Simulation summary

NaAlPH [No. 186], under an applied pressure of 10 GPa by r2SCAN meta-GGA → (V − V_0)/V_0 -16.12 %
Sn2PtSe6 [No. 162], -0.75% (0001) biaxial strain by rev-vdW-DF2 → strain energy per atom 1.008 meV per atom, average in-plane normal stress (+ tensile, − compressive) -0.866 GPa
YNi3Cu2 [No. 191] by r2SCAN meta-GGA → cell volume per atom 13.6 Å3/atom
CdSnPAs [No. 24], -1% (100) biaxial strain by r2SCAN meta-GGA → a-axis lattice constant 6.068 Å, length of lattice vector b 6.001 Å, unit cell dimension c 11.71 Å, volumetric mass density 5.250 g/cc, nearest-neighbor distance averaged over all atoms 2.561 Å, shortest P–neighbor distance in the first coordination shell 2.535 Å